First-principles data

BaSeS in Cc, No. 9
functional: r2SCAN
density ρ: 4.32 g/cc
energy relative to competing phases: 18 meV atom⁻¹
E_coh: 4.14 eV/atom

RbIr2Si2 in I4/mmm, No. 139
functional: r2SCAN
density ρ: 8.02 g/cc
energy relative to competing phases: 77 meV atom⁻¹
E_coh: 5.37 eV/atom
total DOS at the Fermi energy: 0.36 per eV per atom

Ba3Al8 in I4/mmm
functional: PBE
density ρ: 3.55 g/cc
energy relative to competing phases: 1 meV atom⁻¹
E_coh: 3.26 eV/atom
total DOS at the Fermi energy: 0.29 per eV per atom

SrAg2Ge2 in I4/mmm, No. 139
functional: PBE
density ρ: 6.74 g/cc
energy relative to competing phases: -49 meV atom⁻¹
E_coh: 3.17 eV/atom
total DOS at the Fermi energy: 0.31 per eV per atom

chromous chloride in C2/m, No. 12
functional: r2SCAN+rVV10
density ρ: 3.03 g/cc
energy relative to competing phases: -30 meV atom⁻¹
E_coh: 3.57 eV/atom
experiment: CrCl2 (Pnnm): cohesive energy = 3.58 eV per atom (heats of formation); CrCl2 (orthorhombic, Pnnm): density = 2.878 g/cm³

SmNiBi2 in P4/nmm
functional: r2SCAN
density ρ: 10.50 g/cc
energy relative to competing phases: 43 meV atom⁻¹
total DOS at the Fermi energy: 0.60 per eV per atom

Tb5Ni2Te2 in Cmcm
functional: r2SCAN
density ρ: 8.08 g/cc
energy relative to competing phases: 147 meV atom⁻¹
total DOS at the Fermi energy: 0.79 per eV per atom

LaYS2 in R-3m, No. 166
functional: r2SCAN
density ρ: 5.22 g/cc
energy relative to competing phases: -2 meV atom⁻¹
E_coh: 5.84 eV/atom
total DOS at the Fermi energy: 0.48 per eV per atom

rhombohedral lanthanum oxyfluoride
functional: r2SCAN
density ρ: 6.04 g/cc
energy relative to competing phases: -58 meV atom⁻¹
E_coh: 6.71 eV/atom
experiment: LaOF (CaF2 type, Fm-3m): density = 6 g/cm³ (X-ray density from lattice constants, X-ray diffraction)

LuIrGa in Pnma, No. 62
functional: r2SCAN
density ρ: 13.35 g/cc
energy relative to competing phases: -23 meV atom⁻¹
E_coh: 5.72 eV/atom
total DOS at the Fermi energy: 0.48 per eV per atom

AcTe in Fm-3m, No. 225
functional: r2SCAN
density ρ: 7.82 g/cc
energy relative to competing phases: -87 meV atom⁻¹
E_coh: 4.66 eV/atom
total DOS at the Fermi energy: 0.63 per eV per atom

vanadium diarsenide in C2/m, No. 12
functional: r2SCAN
density ρ: 6.94 g/cc
energy relative to competing phases: 7 meV atom⁻¹
E_coh: 3.90 eV/atom
total DOS at the Fermi energy: 0.13 per eV per atom